Simulation summary

We ran sX-LDA on CsPO2H2 in Pnma and found that its calculated band gap is 6.19 eV.
When Mn$_{3}$FeSe$_{4}$F$_{4}$ in P3m1, #156 is calculated with TM, the calculated band gap is 0.00 eV.
We ran PBEsol on the Co$_{3}$Zn(110) surface in P4/mmm, #123 (thickness t = 7.1 Å) and found that its calculated band gap is 0.00 eV.
When the PdAu$_{4}$Ag$_{4}$(110) surface in I4/mmm, #139 (thickness t = 12.2 Å) is calculated with HSE06, the calculated band gap is 0.00 eV.